Simulation summary

Mo monomer on Ru(0001) with a quarter of the first-layer atoms replaced by W; r2SCAN+rVV10 (remark: this method missed its lab check on metal adatoms; the added element's arrangement is assumed); E_ads (vs. isolated atom, negative = bound) -5.209 eV